| crystal | symmetry | case | functional | remark | result |
|---|---|---|---|---|---|
| Ti₂VPt | Ama2, #40 | - | r²SCAN+rVV10 | - | average volume per atom 14.9 Å³ per atom |
| Pd₄AgSn | - | (100) slab, about 8 Å thick, orientation given in the ordered crystal's axes, with gold in place of the outermost palladium | WC | - | calculated VBM–CBM gap 0.00 eV |
| Li₄BaAs₂(112̄0) | R3̄m, #166 | 11.1 Å slab | HSE06 | - | average nearest-neighbor distance ⟨d_NN⟩ 2.634 Å; slab thickness d between the centres of the outermost atoms 8.949 Å; shortest interatomic contact 2.422 Å |
| Ti₂CoNiSi₂(010) | Pmc2₁, #26 | 6.9 Å slab | r2SCAN | - | density of states within about 0.2 eV of the Fermi energy 0.824 states/eV per atom |
| ilmenite-type sodium manganese trichloride(0001) | - | 12.3 Å slab | LDA | - | calculated VBM–CBM gap 1.89 eV |
| Zr₃C₂Si | P6₃/mmc, #194 | - | HSE06 | - | density of states within about 0.4 eV of the Fermi energy 0.243 states/eV per atom |
| ordered K₀.₅Na₂.₅As | Immm, #71 | - | MACE-MPA-0 (machine-learned potential) | - | average volume per atom 31.5 Å³ per atom |
| Hf₄MnRh₃(110) | P4/mmm, #123 | 6.8 Å slab | r2SCAN | doubtful | workfunction 4.06 eV |
| BaRh₂Zn | R3m, #160 | - | PET-OMat-S (machine-learned potential) | - | min. optical phonon freq. at Γ (imag. as negative) 50.86 cm^-1 |
| Sc₂AsTe(112̄0) | P6₃/mmc, #194 | 7.8 Å slab | HSE12 | - | density of states within about 0.4 eV of the Fermi energy 0.395 states/eV per atom |
| YPt₂Si | Pnma, #62 | Ge(Si), 1 out of 8 | r2SCAN | - | density of states within about 0.4 eV of the Fermi energy 0.349 states/eV per atom |
| gittinsite (CaZrSi₂O₇) | - | Sb(Si), 1 out of 6 | AM05 | - | total spin magnetic moment of the cell 1 Bohr magnetons; largest local magnetic moment (spin contribution) 0.220 Bohr magnetons |
| In₂GaAlS₆(110) | C2/c, #15 | 8.3 Å slab | HSE06 | - | EA 4.06 eV |
| CrAuSe4 | P2/m | neutral Au-on-Se antisite (next to 2 Cr and 1 Se), 24-atom cell | r2SCAN | - | average outward displacement of the defect's nearest neighbors -0.014 Å; largest host-atom relaxation distance 0.207 Å |
| Ca2Zn7Al | P-4m2 | Ta substituting for Ca, 1 in 8 | HSE06 | - | density of states within about 0.4 eV of the Fermi energy 0.365 states/eV per atom |
| B2 cobalt aluminide | Pm3̄m, #221 | Sc(Al), 1 out of 16 | PBEsol | - | density of states within about 0.4 eV of the Fermi energy 0.493 states/eV per atom |